Simulation summary

[HSE] CaMg5Cu2 (space group Immm), (010) surface, 12.3 Å film (remark: doubtful: it includes the strain energy of another functional's geometry): γ_surf = 0.79 J/m²
[rVV10] hexagonal WMoS3Se (space group No. 187), vanadium dopant on a tungsten site (site 2 of 2), 1 out of 6: energy of substitution = -0.23 eV
[r²SCAN] orthorhombic Ru4IrPtNi2Al8 (space group No. 42): volume per atom = 13.0 Å³/atom
[r2SCAN+D3(BJ)-ATM] monoclinic HgTl2SnI4 (space group No. 12), (010)-oriented surface, 11.6-Å-thick slab: E_vac − E_VBM = 5.39 eV
[GGA-PBEsol] tetragonal Sc2InAlC (space group No. 123), zinc dopant on an indium site (ZnIn), dopant: Zn, 12.5%: D(E) averaged from about 0.4 eV below to about 0.4 eV above E_F = 0.307 states/eV per atom
[HSE] LiBaBi (space group P63/mmc), (11-20) surface, 12.4 Å film: calculated minimum vertical band gap = 0.758 eV
[HISS] MgSc2Pd4Sn (space group R-3m): D(E) averaged from about 0.2 eV below to about 0.2 eV above E_F = 0.266 states/eV per atom
[GGA-PBEsol] orthorhombic InGa2Al4P7 (space group No. 44), neutral phosphorus monovacancy (VP) (site 6 of 7), 28-site supercell, all Δμ = 0 relative to the elemental phases: defect formation energy = 2.92 eV
[r2SCAN+D3(BJ)] trigonal MgZn2O3 (space group No. 164), (10-10)-oriented surface, 10.4-Å-thick slab: E_vac − E_VBM = 5.28 eV
[mBEEF] hexagonal SrLaIn (space group No. 194), (10-10)-oriented surface, 9.7-Å-thick slab: WF = 3.26 eV
[GGA-PBEsol] monoclinic V9Ir (space group No. 12), (100)-oriented surface, 6.0-Å-thick slab (remark: doubtful): total magnetic moment per atom = 0.18 μB/atom
[GGA-PBEsol] Ba2ZnO2Cl2 (space group C2/m), neutral Ba vacancy, 28-atom cell: net spin magnetization integrated over the cell = 2 μ_B, maximum local spin moment = 0.361 μ_B